rev-vdW-DF2 gives the band of the C-C stretch of CH2 bonded to C and Si (mixed with the rock of CH3 bonded to C; C-C stretch of CH3 bonded to C; one mode per cell) at the reacting site after the step Si-H* + Si(nPr)(OMe)3 → Si-Si(nPr)(OMe)2* + MeOH on H–Si(100)(2×1) with one Si–H bond per dimer atom (1.2 nm² surface cell) (remark: the product may have lower forms) a mean bond length ⟨r⟩ of the stretching bonds of 1.533 Å.